{"formula": "rutile tin dioxide(100) slab", "sg": "P42/mnm", "case": "9.5 Å thick film", "xc": "HSE06@PBE", "computed band gap [eV]": 3.1, "experiment": "bulk SnO2 (P42/mnm): band gap 3.47 eV (298 K)"}